DFT results

B11 TiAu (P4/nmm) by DFT-r2SCAN → wavenumber shift per unit pressure of the highest-lying mode 3.0 cm-1/GPa, γi of the highest-frequency mode 1.65, smallest Gruneisen parameter of phonon modes at 50 cm-1 and above 1.65, volumetric elastic modulus 155 GPa
Co3Al3Si4 (Im-3m) by DFT-r2SCAN → wavenumber shift per unit pressure of the highest-lying mode 4.6 cm-1/GPa, γi of the highest-frequency mode 1.76, smallest Gruneisen parameter of phonon modes at 50 cm-1 and above 0.4, volumetric elastic modulus 160 GPa